First-principles data

compound & case & functional & remark & result \\
\hline
gaseous Mo(C2H5)F4 & - & ωB97X-D3(BJ) & - & magnitude of the dipole moment 2.55 D \\
isolated system of one neutral arsenic atom and one neutral silver atom & lowest-lying state found, taken as positive with the positive pole at Ag & scalar-relativistic r2SCAN & the basis may hold a barely bound electron too tightly & net electric dipole at a pair distance of 0.35 Å -0.69 D \\
gaseous InMeI & name: iodo(methyl)indium & ωB97M-V without VV10//ωB97X-D3(BJ) & - & permanent electric dipole moment 2.97 D \\
gaseous NbO(OH)3 & - & PBE0-D3(BJ) & - & permanent electric dipole moment 0.50 D; highest occupied molecular orbital eigenvalue, ε$_{HOMO}$ -9.36 eV; calculated HOMO–LUMO gap 8.53 eV; ZPE 111.8 kJ/mol; standard molar entropy at 298 K 344 J/(mol K); harmonic ν̃ of the most intense IR band 3938 1/cm \\
gaseous PH2 & name: phosphorus dihydride & ωB97M-V without VV10//ωB97X-D3(BJ) & - & permanent electric dipole moment 0.48 D \\
gaseous Mo(CH3O)(OH)F2 & - & ωB97X-D3(BJ) & - & magnitude of the dipole moment 2.16 D \\
gaseous V(OH) & name: hydroxovanadium & ωB97M-V without VV10//ωB97X-D3(BJ) & - & permanent electric dipole moment 1.97 D \\
gaseous Mo(C4H6)3 (C4H6 has SMILES C=CC=C) & from the crystal with space group P63/m, 2 formula units per primitive cell, an ordered model of a disordered crystal & rev-vdW-DF2 & - & dipole moment magnitude 0.03 D; lowest normal-mode frequency (harmonic) 95 1/cm; average Mo–C bond length 2.308 Å \\
gaseous GaH2(NH3) & name: amminedihydridogallium & ωB97M-V without VV10//ωB97X-D3(BJ) & - & permanent electric dipole moment 4.82 D \\
gaseous CaF2 & - & PBE0-D3(BJ) & - & permanent electric dipole moment 4.15 D; highest occupied molecular orbital eigenvalue, ε$_{HOMO}$ -8.97 eV; calculated HOMO–LUMO gap 7.29 eV; ZPE 7.1 kJ/mol; standard molar entropy at 298 K 274 J/(mol K); harmonic ν̃ of the most intense IR band 592 1/cm \\
gaseous MoOCl3 & name: trichlorooxomolybdenum & ωB97M-V without VV10//ωB97X-D3(BJ) & - & permanent electric dipole moment 0.87 D \\
gaseous BeCl2 & - & PBE0-D3(BJ) & - & permanent electric dipole moment 0.00 D; highest occupied molecular orbital eigenvalue, ε$_{HOMO}$ -9.59 eV; calculated HOMO–LUMO gap 8.92 eV; ZPE 12.0 kJ/mol; standard molar entropy at 298 K 252 J/(mol K); harmonic ν̃ of the most intense IR band 1139 1/cm \\